Computed values

ordered Hf0.2Zr0.8N in I4/m, tetragonal was studied in r2SCAN, where its rigidity modulus equals 158 GPa and its modulus of elasticity equals 396 GPa. Mn8Co in I4/mmm, tetragonal was studied in r2SCAN, where its ρ_calc equals 6.56 g/cm^3, its decomposition energy ΔEd (compound minus competing phases) equals 8 meV/atom, its cohesive energy equals 3.46 eV per atom and its electronic DOS g(EF) equals 0.52 per eV per atom. CuC2N3 in Cmcm, orthorhombic was studied in r²SCAN+rVV10, where its theoretical smallest direct gap equals 2.40 eV. Co on Cu's site in Cu3In2GaSe6 in C2 was studied in r²SCAN, against HSE06's band edges, where its donor level below the CBM equals 0.09 eV and its trap depth of the deepest defect level, relative to the nearest band edge equals 0.09 eV. BaCdBi2 in I4/mmm, tetragonal was studied in r2SCAN, where its ΔHf equals -0.7 eV per atom. Within r2SCAN, the Mg4Ag5In (105) surface in P4/mmm, tetragonal (remark: on (105), nearest to Ag) is found to have a r2SCAN final-state (FS) energy of H2 split into neighbouring adsorbates of 0.08 eV. LiCu2P2 in I4/mmm, tetragonal was studied in r2SCAN, where its rigidity modulus equals 41 GPa and its modulus of elasticity equals 108 GPa. Th3Pd6As5 in Pmmn, orthorhombic was studied in r2SCAN, where its ρ_calc equals 10.53 g/cm^3, its decomposition energy ΔEd (compound minus competing phases) equals -2 meV/atom, its cohesive energy equals 5.04 eV per atom and its electronic DOS g(EF) equals 0.32 per eV per atom. Within r2SCAN, YCu9Ga2 in I41/amd, tetragonal is found to have a net magnetic moment μ of 0.0 μ_B/atom. Within r²SCAN+rVV10, the SiC6P2H18Cl4 (11-2) surface in P21/c, monoclinic is found to have a surface energy γ of 0.1 J m-2. Within r2SCAN, the Hf2Ti3C4 (201) surface in C2/m, monoclinic is found to have a surface energy γ of 2.5 J m-2. Within HSE06, MgZnSnO4 in P4322, tetragonal is found to have a theoretical electronic band gap of 4.0 eV. Within r²SCAN+rVV10, RhHg7As16 in P1, triclinic is found to have an incompressibility of 34 GPa. Within HSE06, Hg2InBr in Cmcm, orthorhombic is found to have a theoretical electronic band gap of 0.0 eV. Within r2SCAN, interstitial Cl in HfTi2C3 in Immm is found to have a difference in total cell magnetic moment (with minus without one interstitial Cl atom) of 0.00 μB. Within r2SCAN, Ti3Zn in P63/mmc, hexagonal is found to have a V/N of 16 Å³/atom.